Calculated properties

Within r2SCAN on HSE06 geometries, a complex of substitutional gallium and substitutional boron in Si (charge -1, spin 1/2, about C3v symmetry, nucleus: Si with 3 Si at 2.34 to 2.37 Å and 1 Ga at 2.43 Å, 3.96 Å from the atom with the most spin, mean of 3 alike) (remark: probably depends on the cell's size; the isotropic part lacks core polarization) is found to have an A_iso(²⁹Si) of -4.08 MHz and a b(²⁹Si) (A∥ = a + 2b) of -2.46 MHz.